Simulation summary

compound, space group, case, functional, remark, result
the product complex of the gas-phase ligand exchange Nb((CH3)3CN)(N(CH3)2)3 + AlCl3 → Nb((CH3)3CN)(N(CH3)2)2Cl + Al(N(CH3)2)Cl2, -, singlet, ωB97X-D3(BJ), -, Al-N distance (bond that the reaction forms) 1.89 Å; Al-N Mayer bond order (bond that the reaction forms) 0.74
α-Al2O3, R-3c, "Cl on O's site, charge +1", r2SCAN, such values missed their lab check, initial-state O 1s binding-energy shift from the perfect crystal (mean over 6 atoms 2.7 Å from the defect's centre) 0.49 eV; initial-state O 1s binding-energy shift from the perfect crystal (mean over 4 atoms 2.8 Å from the defect's centre) 0.48 eV; initial-state O 1s binding-energy shift from the perfect crystal (one atom 2.9 Å from the defect's centre) 0.47 eV; initial-state O 1s binding-energy shift from the perfect crystal (mean over 2 atoms 3.9 Å from the defect's centre) 0.64 eV; initial-state O 1s binding-energy shift from the perfect crystal (mean over 2 atoms 4.0 Å from the defect's centre) 0.54 eV
"gadolinium and niobium co-doped tetragonal-phase HfO2 (P42/nmc), at 3.12% and 3.12% of cation sites, respectively", -, "fully relaxed, single Hf30GdNbO64 SQS", r2SCAN+rVV10, -, density 10.369 g/cm³; effective polar phonon frequency 154 cm-1
amorphous indium zinc oxide with an atomic In:Zn ratio of 1:1, -, "Zn atom (neighbours O at 1.97, 2.00 and 2.07 Å; H at 1.65 Å; nearest metal Zn at 2.67 Å; 1.65 Å from the defect) at interstitial H (charge -1; as H on metal; nearest metals Zn at 1.6 Å, In at 1.9 Å, Zn at 2.4 Å, Zn at 2.7 Å and In at 2.8 Å)", HSE06 on r2SCAN geometries, such values missed their lab check; a learned potential made the glass; usually not the lowest form at this charge, quadrupole coupling C_Q of ⁶⁷Zn 35.3 MHz; field-gradient asymmetry η 0.38
In2O3 in the amorphous state, -, "In atom (bonded to 5 O; 2.71 Å from the defect) at an O vacancy (charge +2; the missing O was bonded to 4 In; nearest metals In at 2.2 Å, In at 2.4 Å, In at 2.4 Å, In at 2.7 Å and In at 4.0 Å)", r2SCAN, "such values missed their lab check, which had only other elements; a learned potential made the glass", quadrupole coupling C_Q of ¹¹⁵In -202 MHz; field-gradient asymmetry η 0.42
CaCu4In, F-43m, -, r2SCAN, not checked against measurements, Fermi surface area summed over both spins 25.9 Å⁻²; mean Fermi velocity 6.29 ×10⁵ m/s; density of states at the Fermi level 0.468 states/(eV atom)
adsorbed Pt(CH2)(CH3) on Pt(111), -, -, rev-vdW-DF2, -, net Bader charge on the adsorbate 0.13 e; work function change on adsorption (one adsorbate per 1.29 nm²) -0.63 eV; highest harmonic wavenumber of the adsorbate 3026 cm-1
amorphous Si3N4 with 4.3 NH2 and 4.3 NH per 100 Å² of surface, -, "tetrakis(dimethylamido)hafnium adsorbed on a full inhibitor layer of 2,2,6,6-tetramethyl-3,5-heptanedione (enol) (bound by Hthd + NH2* → C11H19O2* + NH3; 1.7 per nm²), less one molecule per cell,, 1.16 nm² supercell", optB88-vdW//r2SCAN+rVV10, not checked against measurements; one patch of a glass that a learned potential made; the reference layer relaxed to a lower form; the slab has a lower form, molecular adsorption energy (negative if bound) -1.36 eV
"slab model of the monoclinic ZrO2 (101) surface (P21/c, free-standing, 12 cation layers)", -, clean surface, r2SCAN on r2SCAN+rVV10 geometries, not checked against measurements, surface energy (mean of both faces) 1.70 J/m²; energy relative to the bulk monoclinic (P21/c) phase 367.5 meV per cation; magnitude of the difference between its faces' vacuum levels 0.01 eV
amorphous oxide with a metal composition of In:Ga:Zn = 4:2:3, -, "Zn atom (with a share of the trapped electrons; neighbours O at 1.93, 1.95 and 2.08 Å; nearest metal Ga at 2.53 Å; 1.68 Å from the defect) at an O vacancy (charge 0; the missing O was bonded to 1 In, 1 Ga and 1 Zn; nearest metals Ga at 1.6 Å, Zn at 1.7 Å, In at 2.3 Å, In at 3.0 Å and Zn at 3.1 Å)", r2SCAN, a learned potential made the glass, gain of s electrons in the atom's sphere (relative to the same atom without the defect) 0.05
CH3CH(CH2)NC(CH3)NCH(CH3)CH3 adsorbed on CoSi(100) exposing both Co and Si atoms, -, -, rev-vdW-DF2, -, shortest bond from adsorbate C to surface Si 1.93 Å; shortest bond from adsorbate N to surface Co 1.96 Å; shortest bond from adsorbate N to surface Si 1.83 Å; longest C-C bond length within the adsorbate 1.53 Å; longest C-N bond length within the adsorbate 1.49 Å
amorphous Ga-Zn oxide (Ga:Zn = 5:1), -, "O atom (neighbours Ga at 1.96 Å (which has 4 O), Ga at 1.96 Å (5 O), Ga at 2.01 Å (5 O), Ga at 2.12 Å (4 O); 2.38 Å from the defect) at an O vacancy (charge +1; the missing O was bonded to 2 Ga and 1 Zn; nearest metals Ga at 1.6 Å, Ga at 1.7 Å, Zn at 2.2 Å, Ga at 2.9 Å and Ga at 3.2 Å)", r2SCAN, not checked against measurements; a learned potential made the glass; this form is never the stable one in HSE06, isotropic ¹⁷O hyperfine coupling -154 MHz; principal ¹⁷O hyperfine value (smallest in size) -132 MHz; principal ¹⁷O hyperfine value (middle in size) -133 MHz; principal ¹⁷O hyperfine value (largest in size) -197 MHz
chlorinated m-HfO2(-111) with 9.2 Cl/nm², -, "reaction Hf* + 4 Cl* + 2 HI(g) → Hf vacancy + HfCl2I2(g) + 2 HCl(g) at a top Hf atom (originally bonded to 4 O and 3 Cl), 1.31 nm² surface cell", RPBE//r2SCAN+rVV10, r2SCAN+rVV10 missed its lab check on which materials etch; includes the strain of a crowded layer; may include a rearrangement of the surface, overall reaction energy per atom removed -2.14 eV
gaseous BH(NEt2), -, name: (diethylamido)hydridoboron, ωB97X-D3(BJ), -, B-H distance (center to ligand) 1.202 Å; B-N distance 1.376 Å; H-B-N angle 125 degrees
Mo5Si3, I4/mcm, "randomly placed Si vacancies, 6.2 per 100 lattice sites, or 17% of the Si sites, atoms at rest, averaged over directions", PBEsol + Kubo-Greenwood, "not checked against measurements; may be somewhat high, as the method gives the perfect crystal a resistivity too", residual resistivity 91.4 μΩ cm; residual resistivity per defect concentration 15 μΩ cm per % of sites
α-cristobalite SiO2(101) surface with 4.9 single silanols/nm², -, "etch step (*O)2TiF2 + HCl(g) → (*O)TiClF2 + *OH (HCl breaking the Ti-O back bond; once the site has reacted with 1 HF; Ti in place of the reacting Si atom; the site also has a dative bond to *OH), 1.63 nm² surface cell", r2SCAN+rVV10, not checked against measurements, adsorption energy before reaction (negative if bound) -0.33 eV; reaction energy (from the separated reactants to the product) -0.10 eV
abstraction reaction CoCl2 + SiH3 → CoCl + SiH3Cl in the gas phase, -, -, PBE0-D3(BJ)//ωB97X-D3(BJ), the same calculation in ωB97M-V missed its lab check on transition metals' reaction enthalpies, reaction enthalpy at 298 K -46.2 kJ/mol
amorphous oxide with a metal composition of In:Ga:Zn = 1:3:2, -, "O atom (bonded to 2 Ga and 1 Zn at 1.85 to 1.93 Å), defect-free quenched configuration #7", HSE06 on r2SCAN geometries, such values missed their lab check; a learned potential made the glass, quadrupole coupling C_Q of ¹⁷O 5.61 MHz
CH3CHCHC adsorbed on Al3Sc(111) exposing both Al and Sc atoms, -, -, RPBE//rev-vdW-DF2, the same calculation in rev-vdW-DF2 missed its lab check, formation energy (against CH4(g) and H2(g)) 5.06 eV
amorphous InGaZnO4 of low density (4.75 g/cm³), -, "Ga atom (bonded to 4 O; 2.44 Å from the defect) at an O vacancy holding two H (charge +2; as one H on metal and a hydroxyl; the missing O was bonded to 2 In and 1 Ga; nearest metals Ga at 1.7 Å, In at 2.0 Å, In at 2.4 Å, Ga at 3.3 Å and Zn at 3.8 Å)", HSE06 on r2SCAN geometries, such values missed their lab check; a learned potential made the glass, quadrupole coupling C_Q of ⁷¹Ga 22.1 MHz
Ge, -, "Cu_i defect, defects of charge +1 at 1 × 10²⁰ cm⁻³, no scattering by free electrons or holes", HSE06 (partly with r2SCAN force constants) + T-matrix and Boltzmann transport, "the same calculation in r2SCAN missed its lab check on dopants that give free carriers; rough, as an atom is too loosely held to be harmonic; rough, as it relaxed to another structure than r2SCAN's; that move may be an artifact of one k-point", mean phonon-defect scattering rate (0.5 THz) 0.039 ns⁻¹; mean phonon-defect scattering rate (1 THz) 2.3 ns⁻¹; mean phonon-defect scattering rate (1.5 THz) 150 ns⁻¹; mean phonon-defect scattering rate (2 THz) 50 ns⁻¹; mean phonon-defect scattering rate (3 THz) 56 ns⁻¹; mean phonon-defect scattering rate (4 THz) 38 ns⁻¹
amorphous indium zinc oxide with an atomic In:Zn ratio of 1:5, -, "O atom (neighbours Zn at 1.95 Å (which has 4 O), Zn at 2.03 Å (4 O), Zn at 2.07 Å (4 O), In at 2.14 Å (4 O); 2.54 Å from the defect) at an O vacancy holding one H (charge +1; as H on metal; the missing O was bonded to 1 In and 4 Zn; nearest metals Zn at 1.8 Å, Zn at 2.2 Å, In at 2.2 Å, Zn at 2.6 Å and Zn at 2.7 Å)", LAK on r2SCAN geometries, "such values missed their lab check; a learned potential made the glass; the sign means little, as η is near 1", quadrupole coupling C_Q of ¹⁷O 1.13 MHz; field-gradient asymmetry η 0.99
amorphous oxide with a metal composition of In:Ga:Zn = 1:3:6, -, metal with the most spin at interstitial H (charge 0; with a neutral H atom or a hole on O), HSE06 on r2SCAN geometries, a learned potential made the glass; the isotropic part lacks core polarization; such forms are almost never the stable ones; some sites aren't minima in HSE06; most sites ionize in HSE06, isotropic ⁶⁷Zn hyperfine coupling (mean over 10 sites where that is Zn) -47.0 MHz; isotropic ⁶⁷Zn hyperfine coupling (lowest of 10 sites where that is Zn) -75.0 MHz; isotropic ⁶⁷Zn hyperfine coupling (highest of 10 sites where that is Zn) -8.0 MHz; scatter (1σ) of the isotropic ⁶⁷Zn hyperfine coupling (over 10 sites where that is Zn) 21 MHz; isotropic ⁶⁷Zn hyperfine coupling (mean over the 3 sites where it's bonded to 3 O and 1 H) -59.0 MHz; isotropic ⁶⁷Zn hyperfine coupling (mean over the 5 sites where it's bonded to 4 O and 1 H) -55.0 MHz
6-fold site of α-AlF3(01-12), -, "reaction Al* + 3 F* + 2 Hdmae(g) → Al vacancy + AlF(dmae)2(g) + 2 HF(g) (dmae = 2-dimethylaminoethoxide) at a top Al atom (originally bonded to 6 F), 1.92 nm² surface cell", RPBE//r2SCAN+rVV10, r2SCAN+rVV10 missed its lab check on which materials etch, overall reaction energy per atom removed 3.16 eV